Ge3Si in C2/m, neutral Si-on-Ge antisite (site 2 of 2), under +0.8% of biaxial strain in the (100) plane ({111} on the underlying cubic axes), 32-atom cell, Si-rich
functional: DFT (r2SCAN)
remark: doubtful: it includes the strain energy of another functional's geometry
energy of formation: 0.07 eV

Al2Ti in #141, (001) facet, 12.2 Å slab
functional: r²SCAN+rVV10
remark: doubtful: it includes the strain energy of another functional's geometry
surface energy σ: 1.91 J m-2

ordered Hf0.5Ti0.5Si0.5Ge0.5O4 in #119
functional: MACE-MPA-0 (machine-learned potential)
bulk modulus K: 207 GPa

SnTlCsF6 in #156, point defect O_i^{0}, 27-atom supercell
functional: SCAN
theoretical gap between the highest occupied and lowest unoccupied levels: 1.997 eV